Computed values

amorphous 2:3:1 indium-gallium-zinc oxide, In atom (bonded to 6 O; 3.53 Å from the defect) at interstitial H (charge +1; as a hydroxyl; nearest metals Ga at 2.5 Å, Zn at 2.6 Å, Zn at 2.8 Å, In at 2.9 Å and In at 2.9 Å); HSE06 on r2SCAN geometries (remark: such values missed their lab check, which had only other elements; a learned potential made the glass); ¹¹⁵In quadrupolar coupling constant C_Q -289 MHz
amorphous 2:1:3 indium-gallium-zinc oxide, In atom (with a share of the trapped electrons; neighbours O at 2.06, 2.19, 2.30 and 2.64 Å; nearest metal In at 2.73 Å; 1.56 Å from the defect) at an O vacancy with one H 2.2 Å away (charge -1; as H on metal; the missing O was bonded to 1 Ga and 2 Zn; the metals nearest to the vacant site are In at 1.6 Å, In at 1.8 Å, Ga at 2.5 Å, Zn at 2.6 Å and Zn at 3.2 Å); HSE06 on r2SCAN geometries (remark: such values missed their lab check, which had only other elements; a learned potential made the glass; the structure isn't a minimum in HSE06; metals trap two of the electrons, and in HSE06 such forms are almost never as stable as charge +1; includes a lasting rearrangement of the glass); ¹¹⁵In quadrupolar coupling constant C_Q 349 MHz; quadrupolar asymmetry 0.85